In6Al (C2/m), (100) surface plane, 5.8 Å slab | DFT (PBE) | work function 3.91 eV
InAlPSb (R3m), (11-20) surface plane, 10.5 Å slab | rev-vdW-DF2 (remark: doubtful: it includes the strain energy of another functional's geometry) | surface energy 0.42 J/m²
La4Ru2MnFeSi4 (I-42m) | DFT (PBE) | formation energy -0.64 eV per atom
Zr2TiPdSi4 (Pm) | DFT-LDA (remark: doubtful: it includes the strain energy of another functional's geometry) | formation energy -0.73 eV per atom
GeSSe (P-3m1), neutral S antisite on the Ge site (next to 6 Se), 54-site supercell, all Δμ = 0 relative to the elemental phases | vdW-DF-cx (remark: doubtful: it includes the strain energy of another functional's geometry) | formation energy 0.76 eV
In2PAs (Cm) | SCAN | volume 26.9 Å³ per atom
ScFe2 (Fd-3m), Ta substituting for Sc, 1 in 8 | SevenNet-l3i5 (machine-learned potential) | substitution energy 0.21 eV
Si2CGe (Cm), (010) surface plane, 6.9 Å slab | DFT (PBEsol) | surface energy 0.78 J/m²
CuSO4 (Cmcm) | SevenNet-0 (machine-learned potential) | formation energy -1.07 eV per atom [observed: CuSO4 (orthorhombic, Pnma): formation enthalpy = -769.9 kJ/mol (298 K)]
MoTi (Pm-3m), (110) surface, 8.8 Å film | EAM (force field) | surface energy 1.69 J/m²
MgCd4O5 (C2/m) | DFT (PBEsol) | lattice constant a 10.87 Å | lattice constant b 3.250 Å | lattice constant c 8.042 Å
TaV2Nb3C6 (C2/m) | DFT (PBEsol) | density 8.498 g/cm³ | mean distance to the nearest neighbour 2.137 Å | lattice constant a 13.40 Å | lattice constant b 3.087 Å | lattice constant c 6.144 Å | β of the conventional cell 103.0 °
CdCl2 (R-3m), atomically thin sheet, N = 2 layers | PBEsol+D3(BJ) | cleavage energy 0.29 J/m²
Mg4SnSiO8 (F-43m) | DFT-LDA | formation energy -2.68 eV per atom
CuSnO2 (P4mm), atomically thin sheet, N = 3 layers | LDA+U (remark: doubtful) | density of states within about 0.2 eV of the Fermi level 0.346 states/eV per atom
Y4P2SeS2 (P-42m) | DFT (PBE) | volume 30.2 Å³ per atom
NbNi3 (Pmmn), (100) surface plane, 8.5 Å slab | r2SCAN meta-GGA (remark: doubtful: it includes the strain energy of another functional's geometry) | surface energy 2.38 J/m²
SiO2, (100) thin film, ≈13-Å-thick layer | HSE06@PBE | theoretical smallest direct gap 6.533 eV
HgAs2O6 (P-31m), (11-20) surface plane, 9.9 Å slab | HSE06@PBE | electron affinity 5.06 eV
Hf2SnSiO8 (Immm) | DFT (PBE) | mean electron effective mass 0.38 electron masses
Cs2H4AsPO8 (Pm) | r2SCAN meta-GGA | mean electronic relative permittivity 2.412 | long-wavelength refractive index (mean over directions) 1.553
L12 LaPb3, (111) surface plane, 8.6 Å slab | revPBE | work function 3.31 eV
NaC (I41/acd), (110) surface, 12.0 Å film | PET-OMat-S (machine-learned potential) | surface energy 0.44 J/m²
GeSiO4 (P-42_1m), neutral H interstitial, 24-site supercell, all Δμ = 0 relative to the elemental phases | MS2 (remark: doubtful: it includes the strain energy of another functional's geometry) | formation energy 3.22 eV